Simulation summary

a-InGaZnO4 at a low density of 4.75 g/cm³, O atom (bonded to 2 In and 1 Ga; 2.96 Å from the defect) at an O vacancy (charge 0; the missing O was bonded to 1 In, 1 Ga and 1 Zn; nearest metals In at 1.7 Å, Ga at 1.7 Å, Zn at 2.4 Å, Ga at 3.0 Å and Zn at 3.7 Å) | LAK on r2SCAN geometries (remark: such values missed their lab check; a learned potential made the glass) | ¹⁷O NMR quadrupolar coupling parameter C_Q 4.51 MHz
clean Si0.25Ge0.75(001)-2×1, band of the antisymmetric deformation of SiH3 bonded to Si (2 modes per cell) at the reacting site after the step SiH4(g) → SiH3* + H* (at the two atoms of one dimer (bare Si and bare Si)), 2.5 nm² supercell | rev-vdW-DF2 (remark: the product may have lower forms) | intensity-weighted band centre (harmonic) 902 cm-1
Σ31 (7-32)[11-2] symmetric tilt grain boundary in rock-salt TiN | r²SCAN (remark: not checked against measurements) | γGB 2.678 J/m² | excess volume divided by interface area, δV 0.61 Å
monoclinic ZrO2 (space group P2_1/c, no. 14), Zr-site Si, spin-polarized, total moment 1 μB at charge state -1 and 0 μB at charge state -2 | HISS (remark: a lower electronic state was found; such barriers missed their lab check, and real ones can be far lower) | electron capture barrier Eb (classical, CCD, initial charge state q = -1) 0.11 eV | Marcus barrier for conduction-band electron capture by the -1 charge state 0.11 eV